DFT results

Calculations on the silylation channel of the gas-phase RuOF4 + SiH4 reaction leading to RuO(SiH3)F3 + HF with ωB97M-V//ωB97X-D3(BJ) (remark: not checked against measurements; a species has a lower, rearranged form) yield an enthalpy change from reactants to products at 298 K of -114.5 kJ/mol, a Gibbs free energy of the products relative to the reactants at 100 °C and 1 bar of -122.4 kJ/mol, a Gibbs free energy of the products relative to the reactants at 200 °C and 1 bar of -124.6 kJ/mol, a Gibbs free energy of the products relative to the reactants at 300 °C and 1 bar of -127.0 kJ/mol and a Gibbs free energy of the products relative to the reactants at 400 °C and 1 bar of -129.6 kJ/mol.
Calculations on the gas-phase reaction InF3 + N2H4 → In(NH2NH)F2 + HF with PW6B95-D3(BJ)//ωB97X-D3(BJ) yield an enthalpy change from reactants to products at 298 K of 30.5 kJ/mol.
Calculations on the gas-phase reaction Ta(N(CH3)2)5 → Ta(N(CH3)2)4 + N(CH3)2 with ωB97M(2)//PBE0-D3(BJ) (remark: not checked against measurements) yield a molar enthalpy of reaction at 298 K of 298.1 kJ/mol.
Calculations on the gas-phase reaction RhCl(CO)2 → Rh(CO)2 + Cl with r²SCAN+rVV10//PBE0-D3(BJ) (remark: not checked against measurements) yield a molar enthalpy of reaction at 298 K of 375.3 kJ/mol.
With rev-vdW-DF2//PBE0-D3(BJ), we obtain for the gas-phase reaction Ir(Me-amd)(CO)2 → Ir(Me-amd)(CO) + CO (Me-amd: N,N'-dimethylacetamidinate) (remark: not checked against measurements) a molar enthalpy of reaction at 298 K of 286.3 kJ/mol.
With ωB97M(2)//PBE0-D3(BJ), we obtain for the gas-phase reaction WF4 → WF3 + F a molar enthalpy of reaction at 298 K of 528.6 kJ/mol.
With r²SCAN-D4//ωB97X-D3(BJ), we obtain for the silylation channel of the gas-phase MoO2F2 + Si2H6 reaction leading to MoO2(SiH3)F + SiH3F (remark: not checked against measurements; a species has a lower, rearranged form) an enthalpy change from reactants to products at 298 K of 2.4 kJ/mol.
With PBE0-D3(BJ), we obtain for the gas-phase reaction GaMe2(OiPr) + H2O → GaMe2(OH) + iPrOH (remark: not checked against measurements) a reaction enthalpy change, ΔH_rxn (298 K) of 1.9 kJ/mol and an entropy change of the reaction at 298 K and 1 bar of 28 J/(mol K).
With CCSD(T)//ωB97X-D3(BJ), we obtain for the gas-phase reaction H2O + SiCl(OSiH3)3 → HCl + Si(OH)(OSiH3)3 (second reactant: a molecular model of a chloride; surface modeled: silica) (remark: not checked against measurements) an enthalpy change from reactants to products at 298 K of -16.0 kJ/mol.
With PBE0-D3(BJ)//ωB97X-D3(BJ), we obtain for the gas-phase ligand exchange SnCl4 + BH3 → SnHCl3 + BH2Cl (remark: not checked against measurements) an enthalpy change from reactants to products at 298 K of -34.0 kJ/mol.
With CCSD(T)//PBE0-D3(BJ), we obtain for the gas-phase reaction Ge(OEt)4 → GeH(OEt)3 + MeCHO (remark: not checked against measurements) a reaction enthalpy change, ΔH_rxn (298 K) of 111.5 kJ/mol.
With PBE0-D3(BJ)//ωB97X-D3(BJ), we obtain for the vapor-phase ligand metathesis of In(CH3)3 with Zn(C2H5)2 giving In(C2H5)(CH3)2 and Zn(C2H5)(CH3) (remark: not checked against measurements) an enthalpy change from reactants to products at 298 K of -4.7 kJ/mol.
With optB88-vdW//PBE0-D3(BJ), we obtain for the gas-phase reaction CoH(PF3)4 → CoH(PF3)3 + PF3 (remark: the same calculation in ωB97M-V missed its lab check) a molar enthalpy of reaction at 298 K of 174.0 kJ/mol.
Calculations on the gas-phase insertion InF3 + SiH2 → In(SiH2F)F2 with PBE0-D3(BJ)//ωB97X-D3(BJ) yield an enthalpy change from reactants to products at 298 K of -373.0 kJ/mol.
With r²SCAN-D4//ωB97X-D3(BJ), we obtain for the gas-phase reaction MoO2Br2 + Si(NH2)(OSiH3)3 → MoO(NHSi(OSiH3)3)(OH)Br2 (second reactant: a molecular model of an amino group on oxide; surface modeled: silicon oxynitride) (remark: not checked against measurements; the new group bends back onto the metal, which a surface may not allow) an enthalpy change from reactants to products at 298 K of -0.1 kJ/mol.
With ωB97M-V//PBE0-D3(BJ), we obtain for the gas-phase reaction Te(NEtMe)2 + NH3 → Te(NH2)(NEtMe) + HNEtMe (remark: not checked against measurements) a reaction enthalpy change, ΔH_rxn (298 K) of 7.9 kJ/mol, a Gibbs free energy change of the reaction at 298 K and 1 bar of -4 kJ/mol, a Gibbs free energy change of the reaction at 500 K and 1 bar of -14 kJ/mol and a Gibbs free energy change of the reaction at 700 K and 1 bar of -24 kJ/mol.
Calculations on the gas-phase reaction Hf(nPr)(NMe2)3 → HfH(NMe2)3 + propene with CCSD(T)//PBE0-D3(BJ) (remark: not checked against measurements) yield a reaction enthalpy change, ΔH_rxn (298 K) of 105.8 kJ/mol.
With ωB97M-V//ωB97X-D3(BJ), we obtain for gas-phase abstraction from Al(CH3)2Cl by atomic chlorine to form Al(CH2)(CH3)Cl and HCl an enthalpy change from reactants to products at 298 K of -17.3 kJ/mol, a Gibbs free energy of the products relative to the reactants at 100 °C and 1 bar of -25.6 kJ/mol, a Gibbs free energy of the products relative to the reactants at 200 °C and 1 bar of -28.4 kJ/mol, a Gibbs free energy of the products relative to the reactants at 300 °C and 1 bar of -31.3 kJ/mol and a Gibbs free energy of the products relative to the reactants at 400 °C and 1 bar of -34.3 kJ/mol.
Calculations on the gas-phase reaction Zr(iPr)(OMe)3 → ZrH(OMe)3 + propene with ωB97M-V//PBE0-D3(BJ) (remark: not checked against measurements) yield a reaction enthalpy change, ΔH_rxn (298 K) of 97.2 kJ/mol, a Gibbs free energy change of the reaction at 298 K and 1 bar of 50 kJ/mol, a Gibbs free energy change of the reaction at 500 K and 1 bar of 16 kJ/mol and a Gibbs free energy change of the reaction at 700 K and 1 bar of -19 kJ/mol.
With CCSD(T)//ωB97X-D3(BJ), we obtain for the gas-phase reaction NiCl2 + CH3OH → Ni(CH3O)Cl + HCl (remark: the same calculation in ωB97M-V missed its lab check on transition metals' reaction enthalpies; a large T1 diagnostic) an enthalpy change from reactants to products at 298 K of 51.9 kJ/mol.
With CCSD(T)//PBE0-D3(BJ), we obtain for the gas-phase reaction Ti(NiPr2)(OMe)3 → Ti(NHiPr)(OMe)3 + propene (remark: not checked against measurements) a reaction enthalpy change, ΔH_rxn (298 K) of 75.8 kJ/mol.
With r²SCAN-D4//ωB97X-D3(BJ), we obtain for the gas-phase reaction WF6 + HCOOH → W(HCOO)F5 + HF (remark: the same calculation in ωB97M-V missed its lab check on transition metals' reaction enthalpies) an enthalpy change from reactants to products at 298 K of 52.2 kJ/mol.
Calculations on the gas-phase reaction MoCl4 + H2 → MoHCl3 + HCl with r²SCAN-D4//PBE0-D3(BJ) (remark: not checked against measurements) yield a reaction enthalpy change, ΔH_rxn (298 K) of 108.4 kJ/mol.
Calculations on the vapor-phase ligand metathesis of SnCl2 with Al(CH3)3 giving Sn(CH3)Cl and Al(CH3)2Cl with ωB97M-V//ωB97X-D3(BJ) (remark: not checked against measurements) yield an enthalpy change from reactants to products at 298 K of -17.3 kJ/mol, a Gibbs free energy of the products relative to the reactants at 100 °C and 1 bar of -21.2 kJ/mol, a Gibbs free energy of the products relative to the reactants at 200 °C and 1 bar of -22.4 kJ/mol, a Gibbs free energy of the products relative to the reactants at 300 °C and 1 bar of -23.7 kJ/mol and a Gibbs free energy of the products relative to the reactants at 400 °C and 1 bar of -25.0 kJ/mol.